Calculated properties

Ca10(AsO4)6(O2) (space group No. 1) / HSE06 hybrid DFT / calculated smallest direct gap: 4.28 eV / calculated energy gap including spin-orbit interaction: 4.26 eV
Ca2ScAlO5 (space group No. 62) / HSE06 hybrid DFT / calculated smallest direct gap: 5.20 eV / theoretical density: 3.37 g cm⁻³ / formation energy ΔE_cp relative to the most competing phases: 21 meV/atom
Cs3Ta2As4O12Cl (space group No. 147) / HSE06 hybrid DFT / calculated smallest direct gap: 4.77 eV / calculated energy gap including spin-orbit interaction: 4.35 eV
Ca(N3)2 (space group No. 70) / HSE06 hybrid DFT / calculated smallest direct gap: 4.77 eV
RuSeS (space group No. 31) / HSE06 hybrid DFT / calculated smallest direct gap: 2.09 eV / calculated energy gap including spin-orbit interaction: 1.51 eV
LiSb3O8 (space group No. 71) / HSE06 hybrid DFT / calculated smallest direct gap: 2.36 eV / calculated energy gap including spin-orbit interaction: 2.37 eV / theoretical density: 6.23 g cm⁻³ / formation energy ΔE_cp relative to the most competing phases: 34 meV/atom
CuAl3PN5 (space group C2221) / r2SCAN meta-GGA / calculated smallest direct gap: 2.31 eV
Ta2O4(CO3) (space group No. 10) / r2SCAN meta-GGA / calculated smallest direct gap: 3.31 eV